InGaZnO4 (amorphous), Zn atom (neighbours O at 1.88, 1.91, 1.98 and 2.22 Å; nearest metal Zn at 2.93 Å; 3.91 Å from the defect) at interstitial H (charge +1; as a hydroxyl; nearest metals Zn at 2.5 Å, Ga at 2.5 Å, In at 2.6 Å, Zn at 2.6 Å and In at 2.9 Å) / HSE06 ΔSCF on r²SCAN geometries (remark: not checked against measurements; a learned potential made the glass; includes a lasting rearrangement of the glass; without the cell's charged background, about 0.2 eV higher per unit of positive charge) / zinc 2p core-level binding energy minus its mean value in the film without defects: -0.05 eV